gaseous BH2(PH3)⁺, singlet, cation of: dihydrido(phosphine)boron; ωB97X-D3(BJ); central atom–ligand distance d(B–H): 1.183 Å; boron–phosphorus distance: 1.963 Å; H–B–H interatomic angle: 127 deg; H-B-P bond angle: 116 deg
gaseous BHCl2; PBE0-D3(BJ); B-H bond length (central atom to ligand): 1.186 Å; B-Cl bond length (central atom to ligand): 1.734 Å; intrinsic atomic orbital charge on the central B: 0.07 e; QTAIM atomic charge q(B) at the central atom: 2.01 e
gaseous BH(OH)2⁺, doublet, cation of: dihydroxyborane; ωB97X-D3(BJ); central atom–ligand distance d(B–H): 1.371 Å; central atom–ligand distance d(B–O): 1.302 Å; smallest ∠(H–B–O): 109 deg; largest H–B–O bond angle: 110 deg; O–B–O interatomic angle: 141 deg
gaseous BH2(SMe); PBE0-D3(BJ); B-H bond length (central atom to ligand): 1.193 Å; B-S bond length (central atom to ligand): 1.750 Å; intrinsic atomic orbital charge on the central B: -0.23 e; QTAIM atomic charge q(B) at the central atom: 1.83 e
gaseous BH2N(C(CH3)(NCH3))(CH3); PBE0-D3(BJ); B-H interatomic distance: 1.21 Å; B-N interatomic distance: 1.58 Å; nearest-neighbor C-N distance: 1.320 Å; max. C-N bond length: 1.43 Å; nearest-neighbor C-H distance: 1.090 Å; max. C-H bond length: 1.10 Å
homogeneous gas reaction WO2Cl2 + BH3 → WH(O)(BH2O)Cl2 (addition route); ωB97X-D3(BJ); boron–hydrogen distance across the broken bond in the product: 2.95 Å; Mayer bond index for the cleaved B-H bond in the product: 0.00; r(W–H) for the bond formed in the product: 1.70 Å; Mayer bond order (MBO) of the newly formed W–H bond in the product: 0.94; r(B–O) for the bond formed in the product: 1.36 Å; Mayer bond order (MBO) of the newly formed B–O bond in the product: 1.09
gaseous BH3(thf), thf: tetrahydrofuran; PBE0-D3(BJ); B-H bond length (central atom to ligand): 1.207 Å; B-O bond length (central atom to ligand): 1.613 Å; intrinsic atomic orbital charge on the central B: -0.33 e; QTAIM atomic charge q(B) at the central atom: 1.88 e
gaseous BHI2⁺, doublet, rearranged, cation of: diiodoborane; ωB97X-D3(BJ); boron–hydrogen distance: 1.177 Å; closest B-I distance: 2.096 Å
gaseous BH2(iPr)⁺, doublet, cation of: isopropylborane; ωB97X-D3(BJ); central atom–ligand distance d(B–H): 1.184 Å; central atom–ligand distance d(B–C): 1.769 Å; smallest ∠(C–B–H): 109 deg; largest C–B–H bond angle: 112 deg; H–B–H interatomic angle: 132 deg
gaseous BH(OH2)⁺, doublet, cation of: aquahydridoboron; ωB97X-D3(BJ); central atom–ligand distance d(B–H): 1.185 Å; boron–oxygen distance: 1.442 Å; H-B-O bond angle: 118 deg
gaseous BH2(OSiMe3)⁺, doublet, cation of: (trimethylsiloxy)borane; ωB97X-D3(BJ); central atom–ligand distance d(B–H): 1.192 Å; boron–oxygen distance: 1.368 Å; H–B–H interatomic angle: 125 deg; smallest ∠(H–B–O): 117 deg; largest H–B–O bond angle: 118 deg
gaseous BH2(OSiMe3), name: (trimethylsiloxy)borane; ωB97X-D3(BJ); central atom–ligand distance d(B–H): 1.204 Å; boron–oxygen distance: 1.344 Å; H–B–H interatomic angle: 121 deg; smallest ∠(H–B–O): 118 deg; largest H–B–O bond angle: 121 deg
gaseous BHF, name: fluorohydridoboron; ωB97X-D3(BJ); boron–hydrogen distance: 1.207 Å; boron–fluorine distance: 1.308 Å; F-B-H bond angle: 121 deg
gaseous BH(OMe), name: hydrido(methoxo)boron; ωB97X-D3(BJ); central atom–ligand distance d(B–H): 1.202 Å; boron–oxygen distance: 1.328 Å; H-B-O bond angle: 121 deg
gaseous BH3(py)⁻, doublet, anion of: trihydrido(pyridine)boron; ωB97X-D3(BJ); central atom–ligand distance d(B–H): 1.233 Å; boron–nitrogen distance: 1.573 Å; min ∠H-B-H: 110 deg; maximum H–B–H valence angle: 111 deg; smallest ∠(H–B–N): 108 deg; largest H–B–N bond angle: 110 deg
gaseous BH3(CO); PBE0-D3(BJ); B-H bond length (central atom to ligand): 1.208 Å; B-C bond length (central atom to ligand): 1.511 Å; intrinsic atomic orbital charge on the central B: -0.60 e; QTAIM atomic charge q(B) at the central atom: 1.75 e
gaseous BHMe2; PBE0-D3(BJ); B-H bond length (central atom to ligand): 1.204 Å; B-C bond length (central atom to ligand): 1.557 Å; intrinsic atomic orbital charge on the central B: 0.25 e; QTAIM atomic charge q(B) at the central atom: 1.98 e
gaseous BH2(NHtBu); PBE0-D3(BJ); B-H bond length (central atom to ligand): 1.194 Å; B-N bond length (central atom to ligand): 1.384 Å; intrinsic atomic orbital charge on the central B: -0.04 e; QTAIM atomic charge q(B) at the central atom: 1.98 e
gaseous BH3(PH3), name: trihydrido(phosphine)boron; ωB97X-D3(BJ); central atom–ligand distance d(B–H): 1.210 Å; boron–phosphorus distance: 1.923 Å; H–B–H interatomic angle: 114 deg; H-B-P bond angle: 104 deg
reaction intermediate (MoO2Br2 + BH3 → MoH(O)(BH2O)Br2, addition, gas phase), in the singlet state, with the new bonds and those yet to be cleaved; ωB97X-D3(BJ); r_B–H (bond cleaved in the reaction): 1.40 Å; boron-hydrogen bond order from Mayer analysis for the bond that the reaction breaks: 0.41; separation of the molybdenum and hydrogen atoms between which the reaction forms a bond: 1.80 Å; Mayer bond order of the Mo–H bond formed in the reaction: 0.53; separation of the boron and oxygen atoms between which the reaction forms a bond: 1.47 Å; Mayer bond order of the B–O bond formed in the reaction: 0.85
gaseous BH2Br, name: bromoborane; ωB97X-D3(BJ); central atom–ligand distance d(B–H): 1.188 Å; boron–bromine distance: 1.895 Å; Br-B-H bond angle: 118 deg; H–B–H interatomic angle: 124 deg
gaseous BH(OtBu)⁺, singlet, cation of: (tert-butoxo)hydridoboron; ωB97X-D3(BJ); central atom–ligand distance d(B–H): 1.175 Å; boron–oxygen distance: 1.209 Å; H-B-O bond angle: 180 deg
gaseous BH(OMe)⁺, singlet, cation of: hydrido(methoxo)boron; ωB97X-D3(BJ); central atom–ligand distance d(B–H): 1.173 Å; boron–oxygen distance: 1.212 Å; H-B-O bond angle: 180 deg
gaseous BH2(NEt2)⁺, doublet, cation of: (diethylamino)borane; ωB97X-D3(BJ); central atom–ligand distance d(B–H): 1.190 Å; boron–nitrogen distance: 1.479 Å; H–B–H interatomic angle: 126 deg; H-B-N bond angle: 117 deg
gaseous BH2(NHMe)⁺, doublet, cation of: (methylamino)borane; ωB97X-D3(BJ); central atom–ligand distance d(B–H): 1.191 Å; boron–nitrogen distance: 1.474 Å; H–B–H interatomic angle: 126 deg; H-B-N bond angle: 117 deg
pre-reaction complex of the gas-phase addition MoOCl4 + BH3 → MoH(BH2O)Cl4, S = 0; ωB97X-D3(BJ); r_B–H (bond cleaved in the reaction): 1.32 Å; boron-hydrogen bond order from Mayer analysis for the bond that the reaction breaks: 0.46; separation of the molybdenum and hydrogen atoms between which the reaction forms a bond: 1.81 Å; Mayer bond order of the Mo–H bond formed in the reaction: 0.46; separation of the boron and oxygen atoms between which the reaction forms a bond: 2.98 Å; Mayer bond order of the B–O bond formed in the reaction: 0.00
gaseous BH(CO)⁻, doublet, anion of: carbonylhydridoboron; ωB97X-D3(BJ); boron–hydrogen distance: 1.180 Å; boron–carbon distance: 1.370 Å; C-B-H bond angle: 179 deg
gaseous BH2(NiPr2); PBE0-D3(BJ); B-H bond length (central atom to ligand): 1.197 Å; B-N bond length (central atom to ligand): 1.384 Å; intrinsic atomic orbital charge on the central B: -0.06 e; QTAIM atomic charge q(B) at the central atom: 1.97 e
gaseous BH2(NH3), name: amminedihydridoboron; ωB97X-D3(BJ); central atom–ligand distance d(B–H): 1.201 Å; boron–nitrogen distance: 1.625 Å; H–B–H interatomic angle: 124 deg; H-B-N bond angle: 110 deg